First-principles data

monoclinic HfO2 (P21/c), Si on Hf's site next to interstitial Cu, charge 0, spin 1/2, about C1 symmetry, nucleus: Cu with 5 O at 2.02 to 2.23 Å, 1 Si at 2.16 Å and 2 Hf at 2.71 to 2.81 Å, part of the defect and with the most spin
functional: HSE06
remark: transition-metal guests' couplings missed their lab check; much of the isotropic part may be the PAW potential's error; the orbital term is left out, and may be large
principal ⁶³Cu hyperfine value (smallest in size): 186 MHz
principal ⁶³Cu hyperfine value (middle in size): 313 MHz
principal ⁶³Cu hyperfine value (largest in size): 767 MHz
core-polarization part of the isotropic ⁶³Cu hyperfine coupling: -71.8 MHz